First-principles data

- BaIr0.5Rh0.5In2 (Cmcm, orthorhombic), disordered solid solution: DFT (r2SCAN) formation energy -0.55 eV/atom
- FePTa (Pnma, orthorhombic): DFT (r2SCAN) formation energy -0.73 eV/atom
- MnO3Sc (P6_3cm, hexagonal): r2SCAN+U formation energy -3.00 eV/atom
- Mg0.622Zn0.378Te (F-43m, cubic), disordered solid solution: r2SCAN+rVV10 formation energy -0.83 eV/atom
- ZnTe0.378Se0.622 (F-43m, cubic), disordered solid solution: r2SCAN+rVV10 formation energy -0.70 eV/atom
- La0.5Dy1.5O3 (Ia-3, cubic), disordered solid solution: DFT (r2SCAN) formation energy -3.83 eV/atom
- I4O3W2 (P2/m, monoclinic): r2SCAN+U+rVV10 formation energy -1.03 eV/atom
- C4F9O3RbS (P2_1/c, monoclinic): r2SCAN+rVV10 formation energy -1.66 eV/atom
- thenardite-type disilver sulfate: DFT (r2SCAN) formation energy -0.99 eV/atom; vs experiment: formation enthalpy -715 kJ/mol (orthorhombic, 298 K)
- zinc-blende aluminum monophosphide: DFT (r2SCAN) formation energy -0.75 eV/atom; vs experiment: formation enthalpy -39.8 kcal/mol, or -0.863 eV/atom (298 K)
- ordered Sn0.125Ge0.875Te (R3m, rhombohedral): r2SCAN+rVV10 formation energy -0.07 eV/atom
- B6BiFeO18Sr6 (R-3, rhombohedral): r2SCAN+U formation energy -2.88 eV/atom
- Ca2MnWO6 (P21/c): r2SCAN+U formation energy -2.79 eV/atom
- BaIn2O4 (P21/c): DFT (r2SCAN) formation energy -2.15 eV/atom
- copper chromium diselenide (R3m, rhombohedral): DFT (r2SCAN) formation energy -0.58 eV/atom
- Sr0.625Ba0.375Gd2O4 (Pnma), random alloy: DFT (r2SCAN) formation energy -3.49 eV/atom